GeSiSn2 (R3m, No. 160), (0001) plane strained biaxially by +1.2% by DFT (LDA) => energy relative to the unstrained structure 3.149 meV/atom, mean biaxial stress (tension positive) 1.567 GPa
beta-NNb2, (0001) plane strained biaxially by -2.4% by PET-OMat-S (machine-learned potential) => energy relative to the unstrained structure 14.98 meV/atom, mean biaxial stress (tension positive) -7.456 GPa
In2STe (Ima2, No. 46), (001) plane strained biaxially by +1.2% by PET-MAD-S 1.6 (machine-learned potential) => energy relative to the unstrained structure 1.112 meV/atom, mean biaxial stress (tension positive) 0.489 GPa
C5GeSi6 (Cm, No. 8), +4.5% [100]/[010] shear strain by PET-OMAD-S (machine-learned potential) => energy relative to the unstrained structure 7.308 meV/atom, τ 4.469 GPa
H3KNb (Pm-3m, No. 221), (111) plane strained biaxially by +1% by PET-OMAD-S (machine-learned potential) => energy relative to the unstrained structure 0.304 meV/atom, mean biaxial stress (tension positive) 0.573 GPa
AlCu2GaO4 (P-3m1, No. 164), uniaxially strained by -1% along [11-20] by DFT (LDA) => energy relative to the unstrained structure 0.794 meV/atom, uniaxial stress (tension positive) -2.527 GPa
Ge4N4OS (Cm, No. 8), +2% strain along the [010] axis, no transverse cell relaxation by DFT (LDA) => energy relative to the unstrained structure 2.942 meV/atom, uniaxial stress (tension positive) 3.612 GPa
MgO (Fm-3m, No. 225), uniaxially strained by +2% along [111] by PET-MAD-S 1.6 (machine-learned potential) => energy relative to the unstrained structure 4.177 meV/atom, uniaxial stress (tension positive) 7.136 GPa
ceria (CeO2), (111) plane strained biaxially by -2% by SevenNet-0 (machine-learned potential) => energy relative to the unstrained structure 7.193 meV/atom, mean biaxial stress (tension positive) -4.396 GPa
AlB5N6 (R3, No. 146), uniaxially strained by +1% along [0001] by DFT-PBE => energy relative to the unstrained structure 1.383 meV/atom, uniaxial stress (tension positive) 6.508 GPa
Hf2S10Zr3, two-dimensional (2D) nanosheet, isotropic in-plane strain of +2.4% by PET-MAD-S 1.6 (machine-learned potential) => energy relative to the unstrained structure 12.33 meV/atom, mean in-plane 2D stress (positive = tensile) 2.019 N/m
MoS2Te2W (P3m1, No. 156), (0001) plane strained biaxially by -1% by PBE+D3(BJ) => energy relative to the unstrained structure 3.058 meV/atom, mean biaxial stress (tension positive) -2.330 GPa
MnNiP (P-62m, No. 189), (11-20) plane strained biaxially by -1.6% by PET-OMat-S (machine-learned potential) => energy relative to the unstrained structure 4.706 meV/atom, mean biaxial stress (tension positive) -4.272 GPa
In2Ga2P3As (R3m), +2% uniaxial strain along [0001] by DFT (r2SCAN) => energy relative to the unstrained structure 3.842 meV/atom, uniaxial stress (tension positive) 2.655 GPa
Al2As2GaP (Cm, No. 8), +3.6% strain along the [100] axis, no transverse cell relaxation by GFN1-xTB (tight binding) => energy relative to the unstrained structure 10.15 meV/atom, uniaxial stress (tension positive) 3.939 GPa
Ta3VO10 (Pm), -1% uniaxial strain along [100] by DFT (r2SCAN) => energy relative to the unstrained structure 1.248 meV/atom, uniaxial stress (tension positive) -2.930 GPa